Simulation summary

Compound & Symmetry & Case & Functional & Remark & Isotropic ²⁹Si hyperfine coupling a [MHz] & Axial ²⁹Si hyperfine coupling b (A∥ = a + 2b) [MHz] \\
\hline
diamond cubic Si & Fd$\bar{3}$m & defect pair of a substitutional tin impurity and hydrogen in an interstitial position, charge 0, spin 1/2, about C3v symmetry, nucleus: Si with 4 Si at 2.34 to 2.37 Å and 1 H at 2.49 Å, 5.85 Å from the atom with the most spin, mean of 3 alike & DFT-HSE06 & this charge is never the stable one; sensitive to the k-mesh; the isotropic part lacks core polarization & -1.01 & -2.97 \\